As₂Na₂Th (space group P-3m1), on the lattice of Na2ThP2; r2SCAN meta-GGA; shear modulus (Hill average) 32.35 GPa; Young's modulus (Hill average) 83.37 GPa; elastic constant C11 119.4 GPa; elastic constant C12 45.19 GPa; elastic constant C13 44.11 GPa
V7Ge (space group I4/mmm); SOGGA11; density of states within about 0.2 eV of the Fermi level 1.373 states/eV per atom